DFT results

YSc4 (space group I4/mmm) | r2SCAN meta-GGA | V/N 26.6 Å³/atom
SnGeBi2Te5 (space group R3m, No. 160) | SCAN+rVV10 | V/N 32.4 Å³/atom
Al2Ag2Mg (space group C2/m, No. 12), +2.4% biaxial strain parallel to (001) | PET-MAD-S 1.6 (machine-learned potential) | E(ε) − E(0) 8.522 meV per atom | mean biaxial stress (tension positive) 3.249 GPa
Ga2ZnAgLa (space group I-4m2, No. 119) | PET-OMat-S (machine-learned potential) (remark: without LO-TO splitting) | highest Γ-point phonon frequency 209 cm^-1
SnTiZr2S6Se2 (space group Cm, No. 8) | rVV10 (remark: doubtful: the cell and its end members may not have kept one structure) | mixing enthalpy with respect to P3m1 ZrTiS3Se and P3m1 ZrSnS3Se 18.45 meV per atom
C49-TiSi2, +2% biaxial strain parallel to (100) | HISS | computed bandgap energy 0.00 eV [lab value: unstrained TiSi2 (C49, Cmcm): band gap 0 eV (metallic, no gap)]
RhCa2 (space group I4/mcm, No. 140) | DFT-LDA | V/N 23.8 Å³/atom
Bi2PbCd (space group I-42d, No. 122) | r2SCAN meta-GGA | V/N 39.8 Å³/atom
In4N3Sb (space group R3m, No. 160) | PET-OMat-S (machine-learned potential) | V/N 19.9 Å³/atom
In3AlP2AsSb (space group P1, No. 1), ε_[010] = +1%, uniaxial | DFT (PBEsol) (remark: without LO-TO splitting) | highest Γ-point phonon frequency 402 cm^-1
ZnGaPdLa (space group R3m, No. 160) | PET-OMAD-S (machine-learned potential) | elastic modulus C44 28.59 GPa | VRH Poisson's ratio 0.372 | vL (polycrystal) 3.538 km/s | isotropic aggregate VS 1.596 km/s | Debye temperature from elastic constants 196.0 K
VTiC (space group Pmn2_1, No. 31) | WC (remark: doubtful: it includes the strain energy of another functional's geometry) | E_form -0.65 eV/atom
CaSn2Sb (space group P4/mmm), -3% biaxial strain in the (001) plane | DFT (PBEsol) (remark: doubtful) | Fermi velocity averaged over the Fermi surface 7.852 10⁵ m/s | E(ε) − E(0) 14.75 meV per atom
Al3Ga2InSb6 (space group Pmm2, No. 25) | DFT (PBEsol) | vL (polycrystal) 4.236 km/s | isotropic aggregate VS 2.385 km/s | Debye temperature from elastic constants 254.8 K
m-NbLaO4, ε_[001] = -0.8%, uniaxial | r2SCAN meta-GGA | frequency of the lowest Γ-point optical mode (negative values denote imaginary frequencies) 98.13 cm^-1 | mean electronic dielectric constant ε∞ 4.437 | long-wavelength refractive index n∞ averaged over polarisation directions 2.106 [lab value: unstrained NbLaO4 (fergusonite, C2/c): refractive index 2.077 (single crystal, least principal value)]
Au4Ag2ZnCd (space group I4/mmm) | r2SCAN+SOC | electronic DOS in a window of about ±0.2 eV centered on the Fermi energy 0.278 states/eV per atom